intermetallic Pt₃Cd (space group Pm-3m, No. 221) by DFT (r2SCAN) (remark: without LO-TO splitting) → top optical phonon 187 cm⁻¹
Sn₃H₁₂GaN (space group R3m, No. 160) by HSE06+D3 → calculated smallest direct gap 4.905 eV
intermetallic MoIr₃ (space group P6₃/mmc, No. 194), ε_biax = +1.5% in the (0001) plane, all other strains zero by PET-OMat-S (machine-learned potential) → lowest optical phonon at the zone centre (negative if imaginary) 83.71 cm⁻¹
SrLaRu2Sn2 (space group P4mm) by MACE-MPA-0 (machine-learned potential) → energy of formation -0.44 eV per atom
Ta2Si3C5 (space group P3m1), -2.25% uniaxial strain along [0001], other dimensions held by SevenNet-l3i5 (machine-learned potential) (remark: without LO-TO splitting) → top optical phonon 881 cm⁻¹
Mn₆InGaC₂ (manganese indium gallium carbide) (space group Fm-3m, No. 225) by DFT (PBEsol) → lowest optical phonon at the zone centre (negative if imaginary) 120.9 cm⁻¹
InAlSe₂ (indium aluminum selenide) (space group C2/c, No. 15) by PET-OMat-S (machine-learned potential) → shear modulus (Hill average) 6.90 GPa, Young's modulus (Hill average) 17.69 GPa, Poisson's ratio (Hill average) 0.282, longitudinal speed of sound in a polycrystal 2.287 km/s, transverse speed of sound in a polycrystal 1.261 km/s, elastic Debye temperature 136.7 K
Ti₃Nb₃C₄Si₂ (space group P3m1, No. 156) by vdW-DF-cx (remark: doubtful: it includes the strain energy of another functional's geometry) → energy of formation -0.84 eV per atom
magnesium niobate (MgNb₂O₆) (space group C2/m, No. 12) by DFT (PBEsol) → shear modulus (Hill average) 46.75 GPa, Young's modulus (Hill average) 123.1 GPa, Poisson's ratio (Hill average) 0.317, longitudinal speed of sound in a polycrystal 6.164 km/s, transverse speed of sound in a polycrystal 3.194 km/s
intermetallic LaPdZnPb₂ (space group I-4m2, No. 119) by DFT (r2SCAN) → calculated band gap 0.00 eV
InAlPAs (space group P3m1, No. 156), under an applied pressure of 1 GPa by DFT (PBEsol) (remark: without LO-TO splitting) → top optical phonon 414 cm⁻¹
LuScCu₂O₂Te₂ (space group P4mm, No. 99) by PBEsol+U+D3(BJ)-ATM (remark: without LO-TO splitting) → top optical phonon 529 cm⁻¹
Mg₃ZnAl₃Ge₂ (magnesium zinc aluminum germanide) (space group P-62m, No. 189) by WC (remark: doubtful: it includes the strain energy of another functional's geometry) → energy of formation -0.14 eV per atom
BaCaAs₂ (barium calcium arsenide) (space group P-6m2, No. 187) by DFT-LDA → volume 29.4 Å³ per atom
Hf₂ZrN (hafnium zirconium nitride) (space group Cmmm, No. 65), +1.2% [010] uniaxial strain by hybrid DFT (HSE06) → density of states within about 0.2 eV of the Fermi level 0.313 states/eV per atom, mean Fermi velocity 5.124 10⁵ m/s, energy relative to the unstrained cell 1.800 meV/atom, uniaxial stress, positive in tension 2.678 GPa
ω-zirconium (space group P6/mmm, No. 191) by DFT (PBEsol) (remark: doubtful: two programs disagree under PBEsol) → resistivity from phonons at 300 K (along c) 37.02 μΩ cm [lab value: Zr (P63/mmc): resistivity 42.9 μΩ cm (298 K)]